Computed values

| Formula | Symmetry | Functional | Remark | Ga<sub>4</sub>BAs<sub>5</sub>–Al<sub>4</sub>BAs<sub>5</sub> mixing energy (R3m endmembers as reference) [meV atom⁻¹] |
|---|---|---|---|---|
| AlGa3BAs5 | R3m | DFT (PBEsol) | doubtful: it includes the strain energy of another functional's geometry | 7.467 |